Task: estimate the PBEsol result for a Ta₂Nb(101̄0) slab in P3̄m1, No. 164 (4.0 Å thick).
Answer: optical absorption of the free-standing film at λ = 589 nm 15.35 % and optical absorption of the free-standing film at λ = 193 nm 6.046 %

Q: What does SevenNet-0 (machine-learned potential) give for HfPd3Al2 in P-3m1?
A: The bulk modulus B is 162 GPa.

Q: What does LDA give for Li-site Ni in Li₂CuAsS₄ in I4̄2m, No. 121 (1 out of 8) (remark: doubtful: it includes the strain energy of another functional's geometry)?
A: The substitution energy E_sub is 1.82 eV.

Task: estimate the r2SCAN result for USiSe in I4/mmm, No. 139.
Answer: magnetic moment 0.68 μ_B/atom

Q: What does r2SCAN+rVV10 give for silicon telluride (Si₂Te₃) in P3̄1m, No. 162?
A: The density is 5.145 g/cm3, the average nearest-neighbor distance ⟨d_NN⟩ is 2.536 Å, the a-axis lattice constant is 6.795 Å, the c-axis lattice parameter is 7.085 Å and the avg. distance from Si to its 4 NNs is 2.653 Å.
When Si2Te3 (hexagonal, P-31c) is measured, the density is 4.5 g/cm³.

Task: estimate the HSE12s result for a CaYCuTe₃(010) slab in P2₁/m, No. 11 (8.4 Å thick).
Answer: electron affinity χ 3.29 eV

Task: estimate the r2SCAN+D3(BJ) result for MgBe₂Zn₂S₅ in R3m, No. 160.
Answer: direction-averaged hole mass m_h (harmonic mean) 0.567 mₑ

Task: estimate the PBEsol+D3(BJ) result for a MgCdSSe(110) slab in P4/mmm, No. 123 (8.2 Å thick).
Answer: D(E) averaged from about 0.2 eV below to about 0.2 eV above E_F 0.053 states/eV per atom

Task: estimate the r2SCAN result for Rb2Cu2HfTe4 in C222.
Answer: a-axis lattice constant 6.208 Å, lattice parameter b 14.95 Å, c-axis lattice parameter 6.208 Å, density 5.688 g/cm3, average nearest-neighbor distance ⟨d_NN⟩ 2.921 Å and avg. distance from Cu to its 4 NNs 2.666 Å

Task: estimate the PBEsol result for ScHf₂Zn₉ in C2/m, No. 12.
Answer: θ_D from elastic constants 341.5 K

Task: estimate the PBEsol result for a GdIr₂Si₂(100) slab in I4/mmm, No. 139 (6.1 Å thick) (remark: not the ground state).
Answer: theoretical energy gap 0.00 eV

Task: estimate the r2SCAN result for Ga₇P₃As₄ in Imm2, No. 44.
Answer: a-axis lattice constant 3.941 Å, lattice parameter b 3.941 Å and c-axis lattice parameter 39.01 Å